La₂Pd₄P₃ (space group I4̄m2) | r2SCAN | density of states within about 0.2 eV of the Fermi level 0.223 states/eV per atom | shear modulus (Hill average) 50.48 GPa | Young's modulus (Hill average) 133.8 GPa | elastic constant C11 210.5 GPa | elastic constant C12 82.18 GPa | elastic constant C13 86.66 GPa